DFT results

Formula & Case & Functional & Remark & Result \\
\hline
CCC* on O-precovered Ru(10$\bar{1}$5), 14.8 O nm⁻² & lateral cell area: 1.35 nm² & RPBE//rev-vdW-DF2 & the same calculation in rev-vdW-DF2 missed its lab check on clean surfaces; the layer rearranges into a higher form than its reference, and a lower one may exist; the search may have missed a lower arrangement of the layer & ΔE$_{form}$ (ref. CH$_4$(g) and H$_2$(g)) 8.40 eV; change in adsorption energy relative to the clean surface (positive = weaker binding) 3.50 eV \\
a-HfO$_2$ (6.7 OH/nm²) & reaction O-H* + MoO2Cl2 → O-MoO2Cl* + HCl at a full inhibitor layer of 3-hexyne (bound by hexyne + H* → C6H11*; 2.5 per nm²), 10 Pa gas pressure, 1.19 nm² cell & transition-state theory on HSE06-D3(BJ)//r2SCAN+rVV10 & not checked against measurements; an unconfirmed saddle; one patch of a glass that a learned potential made; with estimated vibrations & Arrhenius activation energy referenced to the adsorbed state at 400 °C 0.62 eV; log10(k/s⁻¹) from the adsorbed state at 400 °C 7.2; log10 of the reactive sticking coefficient at 400 °C -6.6 \\